The point defect Al_Ni in BaNiS2 (P4/nmm, tetragonal) (12.5% Al) was studied in PBE, where its density of states within about 0.4 eV of the Fermi level equals 0.521 states/eV per atom, its spin polarisation near the Fermi level equals -7.38 %, its net spin moment of the cell equals 2.066 μB and its largest spin moment on one atom equals 0.523 μB. The point defect v_S^{0} in VS2 (P63/mmc, hexagonal) (24-atom cell) was studied in PBE+D3(BJ), where its density of states within about 0.4 eV of the Fermi level equals 0.484 states/eV per atom, its spin polarisation near the Fermi level equals -10.33 %, its net spin moment of the cell equals 3.234 μB and its largest spin moment on one atom equals 0.731 μB. The point defect V_Se^{0} in Li2CSe3 (P63/mcm, hexagonal) (36-atom cell) was studied in PBE, where its density of states within about 0.4 eV of the Fermi level equals 0.149 states/eV per atom. The point defect Si_Al in LiRhAl2 (Fm-3m, cubic) (1 in 16) was studied in BLYP, where its density of states within about 0.4 eV of the Fermi level equals 0.358 states/eV per atom. Within RPBE, Sn2Si3C2Ge3 (Cm, monoclinic) is found to have a density of states within about 0.4 eV of the Fermi level of 0.141 states/eV per atom. SnSi4C3Ge2 (P3m1, trigonal) was studied in GFN1-xTB (tight binding), where its density of states within about 0.4 eV of the Fermi level equals 0.097 states/eV per atom. Within PBE, the point defect O_N in TaNbN (P4/nmm, tetragonal) (1 in 8) is found to have a density of states within about 0.4 eV of the Fermi level of 0.569 states/eV per atom. The point defect Ga_Si (site 2 of 6) in Si6C5Ge (Cm, monoclinic) (5.56% Ga) was studied in r²SCAN, where its density of states within about 0.4 eV of the Fermi level equals 0.054 states/eV per atom.